Calculated properties

Within DFT-LDA, perovskite BaTiO3 with 1 K for Ba and 1 Ta for Ti in 8 formula units (one quasi-random cell, stress-free, space group Cm, pseudocubic axes a ≤ b ≤ c) (remark: not checked against measurements) is found to have an a-axis length of 3.953 Å, a b of 3.953 Å, a c lattice parameter of 3.954 Å, a formula-unit volume of 61.78 Å³, an average bond angle at anions shared by neighboring octahedra of 174.2 degrees and a largest deviation of α, β or γ from 90° of 0.1 degrees. Within DFT (r2SCAN), B3-type AlN with cation-site occupancies of 25% Be and 25% Zr (stress-free, one quasi-random Al24Be12Zr12N48 cell) (remark: not checked against measurements) is found to have a cell length a of 4.449 Å. zinc-blende-phase Al0.67Sc0.33N alloyed with As on 8.33% of the anion sublattice (stress-free, one quasi-random Al32Sc16N44As4 cell) was studied in DFT (r2SCAN) (remark: not checked against measurements), where its cell length a equals 4.630 Å. B3-type AlN with cation-site occupancies of 12.5% In and 12.5% La (stress-free, one quasi-random Al36In6La6N48 cell) was studied in r²SCAN+rVV10 (remark: not checked against measurements), where its cell length a equals 4.584 Å. B1-phase GaN with Be occupying 16.7% and Si occupying 16.7% of cation sites (stress-free, one quasi-random Ga32Be8Si8N48 cell) was studied in r²SCAN+rVV10 (remark: not checked against measurements), where its cell length a equals 4.144 Å. layered hexagonal (held flat) ZnO with Hf on 4.17% of the cation sites and compensating vacancies on 4.17% of the cation sites (stress-free, one quasi-random Zn44Hf2O48 cell) was studied in DFT-LDA (remark: not checked against measurements), where its cell length a equals 3.383 Å and its c-axis lattice constant equals 4.425 Å. rock salt AlN with Li on 12.5% of the cation sites and P on 12.5% of the cation sites (stress-free, one quasi-random Al36Li6P6N48 cell) was studied in DFT-LDA (remark: not checked against measurements), where its cell length a equals 3.995 Å. Within r²SCAN+rVV10, Ruddlesden-Popper Sr4Ti3O10 with 2 K for Sr and 2 Ta for Ti in 2 formula units (lowest arrangement found, stress-free, space group C2, the ideal Ruddlesden-Popper cell's axes a ≤ b) (remark: not checked against measurements; the Ruddlesden-Popper cell can't hold tilts that may lower it) is found to have an a-axis length of 3.907 Å, a b of 3.907 Å, a c lattice parameter of 28.751 Å, a formula-unit volume of 219.47 Å³ and an average bond angle at anions shared by neighboring octahedra of 169.9 degrees.